compound, space group, system, theory, remark, result
Hg5S4Se, I-4, -, PET-OMAD-S (machine-learned potential), -, lowest optical phonon at the zone centre (negative if imaginary) 22.56 cm⁻¹
BSi₂As, I4̄2d, +0.75% biaxial strain parallel to (001), DFT-PBEsol, -, lowest optical phonon at the zone centre (negative if imaginary) 143.4 cm⁻¹
TaWS₃Te, P3m1, +1% axial strain in the [11̄00] direction, rVV10, -, lowest optical phonon at the zone centre (negative if imaginary) 21.16 cm⁻¹
NaAg₂ScCl₆, R3, -, DFT-r2SCAN, -, lowest optical phonon at the zone centre (negative if imaginary) 35.76 cm⁻¹
Zn₂Al, C2/m, cell parameters taken from Au₂Al, DFT-PBEsol, -, lowest optical phonon at the zone centre (negative if imaginary) 49.15 cm⁻¹
Li₂ZnGeTe₄, I4̄, -, DFT-PBEsol, -, lowest optical phonon at the zone centre (negative if imaginary) 36.13 cm⁻¹
Cd₂Zn₄SeS₅, P1, +3% axial strain in the [001] direction, DFT-PBEsol, -, lowest optical phonon at the zone centre (negative if imaginary) 50.50 cm⁻¹; mean electronic relative permittivity 6.477; long-wavelength refractive index (mean over directions) 2.545
HgInAlTe₄, I4̄, -, HISS+SOC, -, lowest optical phonon at the zone centre (negative if imaginary) 44.43 cm⁻¹
InAl4Sb5, Imm2, -, DFT-r2SCAN, -, lowest optical phonon at the zone centre (negative if imaginary) 45.29 cm⁻¹; mean electronic relative permittivity 10.91; long-wavelength refractive index (mean over directions) 3.304
bismuth niobate, Pbcn, cell parameters taken from BiVO₄, r2SCAN+D3(BJ), -, lowest optical phonon at the zone centre (negative if imaginary) -64.27 cm⁻¹; mean electronic relative permittivity 5.915; long-wavelength refractive index (mean over directions) 2.432
ordered In₀.₄Al₀.₆Sb, Imm2, -, DFT-r2SCAN, -, lowest optical phonon at the zone centre (negative if imaginary) 41.52 cm⁻¹; mean lattice thermal conductivity at 300 K 15.30 W/(m K); mean lattice thermal conductivity at 300 K with a single isotope of each element 15.43 W/(m K)
CN₆O, Pnma, under 4 GPa, MACE-MPA-0+D3(BJ) (machine-learned potential), -, lowest optical phonon at the zone centre (negative if imaginary) 40.90 cm⁻¹
NbAs, I41md, +1% biaxial strain in the (110) plane, DFT (LDA), -, lowest optical phonon at the zone centre (negative if imaginary) 148.5 cm⁻¹
Ga7P3As3Sb, R3m, +2.4% uniaxial strain along [0001], MACE-MPA-0 (machine-learned potential), -, lowest optical phonon at the zone centre (negative if imaginary) 32.17 cm⁻¹
InAl₄P₃As₂, R3m, under 1.5 GPa, SevenNet-0 (machine-learned potential), -, lowest optical phonon at the zone centre (negative if imaginary) 47.84 cm⁻¹
Cd5ZnSSe5, R3, +0.5% biaxial strain in the (0001) plane, DFT-r2SCAN, -, lowest optical phonon at the zone centre (negative if imaginary) 37.43 cm⁻¹
PtNiSi₄, R3̄m, -, PET-OMat-S (machine-learned potential), -, lowest optical phonon at the zone centre (negative if imaginary) 54.64 cm⁻¹
HfRuTe, F-43m, -, PET-MAD-S 1.6 (machine-learned potential), -, lowest optical phonon at the zone centre (negative if imaginary) 162.1 cm⁻¹
MgCd5Se4Te2, P3m1, -, DFT-r2SCAN, -, lowest optical phonon at the zone centre (negative if imaginary) 19.78 cm⁻¹
L12 Fe₃Ga, -, [001]–[110] shear strain: +4.5%, DFT-PBEsol, -, lowest optical phonon at the zone centre (negative if imaginary) 189.9 cm⁻¹
NaTaOCl₄, C2, -, rVV10, doubtful, lowest optical phonon at the zone centre (negative if imaginary) 18.26 cm⁻¹
Zn₃SSeTe, Imm2, -, PET-OMat-S (machine-learned potential), -, lowest optical phonon at the zone centre (negative if imaginary) 53.87 cm⁻¹
TiIr, Cmmm, +1.5% biaxial strain parallel to (001), GAM, -, lowest optical phonon at the zone centre (negative if imaginary) 89.07 cm⁻¹
NiAuSn, I4/mmm, +0.75% axial strain in the [100] direction, SevenNet-0 (machine-learned potential), -, lowest optical phonon at the zone centre (negative if imaginary) 33.50 cm⁻¹
Li₄RaSb₂, R3̄m, -, DFT-r2SCAN, -, lowest optical phonon at the zone centre (negative if imaginary) 60.37 cm⁻¹
ZrSnO₄, Cmmm, under 8 GPa, PET-OMAD-S (machine-learned potential), -, lowest optical phonon at the zone centre (negative if imaginary) -51.99 cm⁻¹
L12 TaCo₃, Pm3̄m, +1.5% biaxial strain parallel to (001), EAM (force field), -, lowest optical phonon at the zone centre (negative if imaginary) 150.8 cm⁻¹
In₃GaP₂Sb₂, C2/m, cell parameters taken from In₃GaAs₂Sb₂, DFT-r2SCAN, -, lowest optical phonon at the zone centre (negative if imaginary) -99.70 cm⁻¹
Heusler MnIr₂Ga, -, -, rev-vdW-DF2, -, lowest optical phonon at the zone centre (negative if imaginary) 140.9 cm⁻¹
zinc metasilicate, R3̄c, -, MACE-MPA-0 (machine-learned potential), -, lowest optical phonon at the zone centre (negative if imaginary) 128.7 cm⁻¹
MoZn2, R-3m, -, DFT-PBEsol, -, lowest optical phonon at the zone centre (negative if imaginary) 96.86 cm⁻¹
TiAuIn, F-43m, -, PET-OMAD-S+D3(BJ) (machine-learned potential), -, lowest optical phonon at the zone centre (negative if imaginary) 181.1 cm⁻¹